optB88-vdW//r2SCAN+rVV10 predicts that the reaction Si-H* + Mo(NMe2)4 → Si-Mo(NMe2)3* + HNMe2 (Mo(NMe2)4 = tetrakis(dimethylamido)molybdenum) on Si(100)-(2×1), with one H on each dimer atom (1.18 nm² cell) (remark: r2SCAN+rVV10 missed its lab check on barriers; a higher saddle may lie on the way; an electron probably moves on adsorption) has an activation barrier relative to the adsorbed state of 0.78 eV.

rev-vdW-DF2 predicts that MoOI4(ads) → MoOI3(ads) + I(ads) on Si-terminated Mo3Si(110) (remark: this method puts whole depositions too far uphill) has an energy change of the surface reaction, each species adsorbed on its own of -1.14 eV.

HSE06-D3(BJ)//r2SCAN+rVV10 predicts that the reaction O-H* + Mo(NtBu)2(NMe2)2 → O-Mo(NtBu)2(NMe2)* + HNMe2 (Mo(NtBu)2(NMe2)2 = bis(tert-butylimido)bis(dimethylamido)molybdenum) at a full inhibitor layer of acetic acid (bound by AcOH + OH* → C2H3O2* + H2O; 3.4 per nm²), less one molecule per cell, on a-SiO2 (4.1 OH/nm²) (A = 1.45 nm² per cell) (remark: not checked against measurements; one patch of a glass that a learned potential made; the separated products may be too high; the slab has a lower form) has a reaction energy including product desorption, relative to the separated reactants of -1.02 eV.

rev-vdW-DF2 gives cyclo[CH(O)CHCHCHCHCH] adsorbed on Mo(321) a sum of net atomic Bader charges over the adsorbate of -1.57 e, a ΔΦ_ads at an area of 1.11 nm² per adsorbate of -0.42 eV and a highest-frequency harmonic mode of the adsorbate of 3062 cm-1.

transition-state theory on r2SCAN+rVV10 gives the reaction O-H* + HfCl4 → O-HfCl3* + HCl at a full inhibitor layer of bis(dimethylamino)dimethylsilane (bound by SiMe2(NMe2)2 + H* → SiC4H12N* + C2H7N; 2.0 per nm²), less one molecule per cell, on β-Si3N4(0001) with 6.0 OH and 6.0 NH per nm² (1.50 nm² cell, gas at 10 Pa) (remark: not checked against measurements; from a constrained structure, not a true saddle; the slab has a lower form; with estimated vibrations) a log10(net TOF / s⁻¹) at 150 °C, without competing reactions of -4.8, a log10(net TOF / s⁻¹) at 250 °C, without competing reactions of -1.4 and a log10(net TOF / s⁻¹) at 350 °C, without competing reactions of 0.1.

r²SCAN predicts that Cu on Hf's site in monoclinic HfO2 (P21/c) (remark: the spin is unsure) has a m_loc(Cu), q = -2, PAW-sphere projection of 0.65 μB.

RPBE//rev-vdW-DF2 predicts that the reaction Ru(EtCp)(dmpd)* → Ru(CH3C(CH)CHC(CH2)CH3)(EtCp)* + H* on Ru(0001) precovered with 5.0 O per nm² (1.59 nm² cell, dmpd: 2,4-dimethylpentadienyl) (remark: the reactant is unbound in this method, so this means little) has an activation energy from the adsorbed reactant of 1.41 eV.

r2SCAN+rVV10//rev-vdW-DF2 gives the reaction CHCHC* → CHC* + CH* on Ni-terminated δ-Ni2Si(100) (axes b < a < c) (remark: not checked against measurements) an energy change of the surface reaction, each species adsorbed on its own of 1.21 eV.

r²SCAN gives an In atom (bonded to 5 O; 2.87 Å from the defect) at an O vacancy (charge +2; the missing O was bonded to 3 In and 1 Zn; nearest metals Zn at 2.1 Å, In at 2.2 Å, In at 2.8 Å, In at 2.9 Å and Ga at 3.1 Å) in amorphous In-Ga-Zn oxide (In:Ga:Zn = 2:1:1) (remark: such values missed their lab check, which had only other elements; a learned potential made the glass; includes a lasting rearrangement of the glass) a ¹¹⁵In NMR quadrupolar coupling parameter C_Q of 345 MHz and an EFG tensor asymmetry of 0.54.

transition-state theory on rev-vdW-DF2//r2SCAN+rVV10 predicts that the reaction Hf(NMe2)4 → C8H23HfN4* + H* (by C-H scission; Hf(NMe2)4 = tetrakis(dimethylamido)hafnium) at a full inhibitor layer of benzaldehyde (bound by benzaldehyde → C7H5O* + ½ H2; 2.0 per nm²) on pristine W(110) (10 Pa gas pressure, 1.48 nm² cell) (remark: not checked against measurements; assumes that the H is carried off; with estimated vibrations) has a log10(net TOF / s⁻¹) at 150 °C, without competing reactions of -3.7, a log10(net TOF / s⁻¹) at 250 °C, without competing reactions of -4.3 and a log10(net TOF / s⁻¹) at 350 °C, without competing reactions of -4.7.

transition-state theory with Eckart tunneling on ωB97M-V//ωB97X-D3(BJ) gives the reaction of In(CH3)3 with SiH4 to form In(SiH3)(CH3)2 and CH4 in the gas phase (remark: not checked against measurements) a high-pressure-limit log₁₀(reaction efficiency per collision) at 100 °C of -25.0, a high-pressure-limit log₁₀(reaction efficiency per collision) at 200 °C of -20.7, a high-pressure-limit log₁₀(reaction efficiency per collision) at 300 °C of -17.8 and a high-pressure-limit log₁₀(reaction efficiency per collision) at 400 °C of -15.7.

rev-vdW-DF2 gives substitutional Sb at the Ni site 1.7 Å below the Ni/Si-terminated NiSi(111) surface (axis convention b < a < c, Sb relaxes away from the substitutional site) (remark: a host atom moved far off its site; metastable, as the impurity lies over 1 eV lower away from the site) a perpendicular height of antimony measured from the outermost atoms of the clean surface of -0.74 Å, a Sb displacement from the ideal lattice site of 1.01 Å, a r(Sb–nearest Si) of 2.64 Å, a r(Sb–nearest Ni) of 2.64 Å, an AIM atomic charge q_Sb of 0.10 e and a maximum host-atom displacement of 1.26 Å.

B2GP-PLYP-D3(BJ)//ωB97X-D3(BJ) predicts that gaseous PtOF2⁻ (doublet, anion of: difluorooxoplatinum) has a quartet-state electronic energy with respect to the doublet state of 0.34 eV.

r2SCAN with semicore states gives an O atom (bonded to 1 In, 1 Ga and 2 Zn at 1.84 to 2.30 Å) in reduced-density amorphous InGaZnO4 (ρ = 4.75 g cm⁻³) (defect-free, melt-quenched sample 3) (remark: such values missed their lab check; a learned potential made the glass; the sign means little, as η is near 1) a nuclear quadrupole coupling constant C_Q of ¹⁷O of -1.57 MHz.

LAK on r2SCAN geometries gives an O atom (bonded to 3 In and 1 Ga; 3.00 Å from the defect) at an O vacancy (charge +2; the missing O was bonded to 2 In, 1 Ga and 1 Zn; nearest metals Zn at 2.0 Å, Ga at 2.4 Å, In at 2.4 Å, In at 2.4 Å and Zn at 3.2 Å) in amorphous indium gallium zinc oxide with an atomic ratio of In:Ga:Zn = 2:1:2 (remark: such values missed their lab check; a learned potential made the glass; includes a lasting rearrangement of the glass) a nuclear quadrupole coupling constant C_Q of ¹⁷O of -0.80 MHz.

rev-vdW-DF2 predicts that the reaction of adsorbed AlH(CH3)2I with adsorbed TiI3 to give adsorbed Ti(CH3)I3 and adsorbed AlH(CH3)I on Al-terminated γ-TiAl(110) (remark: this method missed its lab check; an adsorbate has partly split; only an estimate, as no saddle converged) has a barrier height from the separately adsorbed reactants of 0.24 eV.

B2GP-PLYP-D3(BJ)//ωB97X-D3(BJ) predicts that the gas-phase dissociative ionization e⁻ + RuBr2(CO)2 → RuBr(CO)2 + Br⁺ + 2 e⁻ (remark: not checked against measurements) has an Eth (thermochemical, 0 K) of 14.17 eV.

r2SCAN+rVV10 predicts that a 5-atom ruthenium nucleus on the clean monoclinic ZrO2(-111) surface (lowest-energy isomer identified, without surface reaction) (remark: this method missed its lab check) has an E/atom above the bulk metal of 2.42 eV, an Eb = (E_slab + n E_atom − E_cluster/slab)/n of 4.25 eV and a binding energy relative to separate adsorbed clusters of 3 and 2 atoms (positive if bound) of 3.23 eV.

PBE0-D3(BJ)//ωB97X-D3(BJ) gives the gas-phase reaction MoO2Br2 + SiH3NHSiH3 → MoO2(N(SiH3)2)Br + HBr (second reactant: a molecular model of an imide bridge; surface modeled: silicon nitride) (remark: not checked against measurements) an activation enthalpy at 298 K relative to the separated reactants on the singlet surface of 54.8 kJ mol⁻¹.

HSE predicts that carbon on the oxygen site neighboring a missing oxygen atom (C_O–v_O) in alpha-Al2O3 (charge +1, spin 1/2, about C1 symmetry, nucleus: O with 4 Al at 1.86 to 1.99 Å, 2.67 Å from the atom with the most spin) has a ¹⁷O A_iso of -25.5 MHz, a uniaxial hyperfine constant b of the oxygen-17 nucleus (A∥ = a + 2b) of -5.34 MHz, a ¹⁷O nuclear quadrupole coupling e²Qq/h of 2.19 MHz, an asymmetry parameter of the electric-field-gradient (EFG) tensor of 0.77, a local spin population from Voronoi analysis of 0.035 electrons and a local s-channel spin population (PAW-sphere projection) of 0.003 electrons.

ωB97M-V//ωB97X-D3(BJ) gives gaseous ZrCl3(OCH2CF3) (name: trichloro(2,2,2-trifluoroethoxo)zirconium) (remark: not checked against measurements) a VIE of 11.68 eV, an ionization energy (adiabatic, cation rearranged) of 10.57 eV, an EA_vert of 0.56 eV, an adiabatic electron affinity of 1.37 eV and a vertical detachment energy of the anion of 2.35 eV.

ωB97M-V//ωB97X-D3(BJ) gives gaseous Zr(NEt2)⁻ (triplet, anion of: (diethylamido)zirconium) (remark: the singlet is spin-contaminated, so the true gap is probably about twice this) an E(singlet) − E(triplet) of 0.26 eV.

harmonic transition-state theory on rev-vdW-DF2 predicts that CH3CN(ads) → CH2CN(ads) + H(ads) on TiN(100) with mixed N/Ti termination (remark: this method missed its lab check on barriers) has a decadic logarithm of the forward rate coefficient in s⁻¹ at 200 °C of 1.9, a decadic logarithm of the forward rate coefficient in s⁻¹ at 300 °C of 3.6, a decadic logarithm of the forward rate coefficient in s⁻¹ at 400 °C of 4.9, a log10 of the reverse rate constant in s⁻¹ at 300 °C, per site at unit coverages of 4.6 and a log10 of the reactive sticking coefficient at 300 °C of -6.1.

r2SCAN+rVV10 predicts that tetragonal (P42/nmc) ZrO2 with Al on 6.25% of the cation sites, Si on 3.12% of the cation sites and compensating vacancies on 1.56% of the O sites (stress-free, one quasi-random Zr29Al2SiO63 cell) (remark: the tetragonal cell is distorted, and is tetragonal only on average) has a CN_eff(Al) of 4.4, an average bond length of Al of 1.834 Å, a CN_eff(Zr) of 6.5, an average bond length of Zr of 2.143 Å, a CN_eff(Si) of 4.0 and an average bond length of Si of 1.663 Å.

PBEsol + harmonic transition-state theory on rescaled r2SCAN geometries and vibrations predicts that F_i diffusion in titanium silicide TiSi2 (Cmcm) (parallel to [001], where diffusion is fastest) (remark: not checked against measurements; most of the impurity would be trapped at vacancies, so a measured diffusivity would be lower) has a log₁₀ D (D in m²/s) at 100 °C of -11.8, a log₁₀ D (D in m²/s) at 400 °C of -9.5, a log₁₀ D (D in m²/s) at 800 °C of -8.5, an apparent activation energy of the diffusion coefficient at 400 °C of 0.37 eV and a log10 D0 (D0 in m²/s, T = 400 °C) of -6.7.

r2SCAN-D4//ωB97X-D3(BJ) predicts that gaseous WOCl2 (name: dichlorooxotungsten) (remark: not checked against measurements; a ground state's spin is unsure) has a VIE of 8.81 eV, an adiabatic ionization energy (AIE) of 8.54 eV, an EA_vert of 1.78 eV and an adiabatic electron affinity of 1.82 eV.

r2SCAN ΔSCF on r2SCAN+rVV10 geometries predicts that a C atom (in CH3; bonded to 3 H, and to Zn of the surface) of reacted InMe3 (split into C2H6In (on O) and CH3 (on Zn)) on (0001)-oriented wurtzite-phase ZnO, surface-hydroxylated to 5.6 bridging OH groups/nm² (adsorbed at a surface density of 0.92 × 10¹⁴ per cm²) (remark: not checked against measurements; the slab has an unscreened polarization field; other products may be lower) has a C 1s XPS chemical shift vs. gas-phase In(CH3)3 (C bonded to 3 H and In) of -3.22 eV, an initial-state part of the C 1s shift (relative to C bonded to 3 H and In in gaseous InMe3) of -1.80 eV and a final-state (screening) part of the C 1s shift (relative to C bonded to 3 H and In in gaseous InMe3) of -1.42 eV.

r2SCAN-D4//ωB97X-D3(BJ) gives the gas-phase dissociative ionization e⁻ + ZrCp(NMe2)2 → ZrCp(NMe2) + NMe2⁺ + 2 e⁻ (remark: not checked against measurements; a ground state's spin is unsure; the ion is taken intact, though it has a lower isomer) an Eth (thermochemical, 0 K) of 12.22 eV.

r2SCAN on HSE06 geometries gives a missing silicon atom (v_Si) in sinoite (Si2N2O) (charge +1, spin 1/2, about C1 symmetry, nucleus: N with 2 N at 1.29 to 1.31 Å, part of the defect, 2.8 Å from the atom with the most spin) (remark: the state is in doubt) a ¹⁴N quadrupole coupling constant e²qQ/h of -6.44 MHz and a local spin population from Voronoi analysis of 0.002 electrons.

ωB97M-V//ωB97X-D3(BJ) gives the gas-phase reaction Hf(CH3)2Cp2 + Si(OH)(NH2)3 → Hf(OSi(NH2)3)(CH3)Cp2 + CH4 (second reactant: a molecular model of a silanol on nitride; surface modeled: silicon nitride) a transmission coefficient κ (Eckart tunneling, highest TS, 100 °C) of 1.3, a transmission coefficient κ (Eckart tunneling, highest TS, 200 °C) of 1.2, a transmission coefficient κ (Eckart tunneling, highest TS, 300 °C) of 1.1 and a transmission coefficient κ (Eckart tunneling, highest TS, 400 °C) of 1.1.

B2GP-PLYP-D3(BJ)//ωB97X-D3(BJ) gives the gas-phase dissociation AlEtCl2 → AlEtCl + Cl (remark: not checked against measurements) a bond strength (BDE, 0 K) of 5.04 eV.

HSE06 on r2SCAN geometries predicts that a Zn atom (neighbours O at 1.95, 1.98 and 2.04 Å; nearest metal Zn at 2.81 Å; 1.84 Å from the defect) with the most spin in its sphere at an O vacancy (charge +1; the missing O was bonded to 2 In and 2 Zn; nearest metals Zn at 1.8 Å, In at 2.1 Å, Zn at 2.2 Å, In at 2.9 Å and Zn at 3.0 Å) in amorphous indium zinc oxide with an atomic In:Zn ratio of 1:3 (remark: a learned potential made the glass; it may ionize in a larger cell; this form is never the stable one in HSE06) has a l = 0 component of the spin population in the atom's PAW augmentation sphere of 0.067 electrons, a p spin population ρp inside the atom's PAW sphere of 0.050 electrons and a d-projected spin population within the atomic PAW sphere of -0.002 electrons.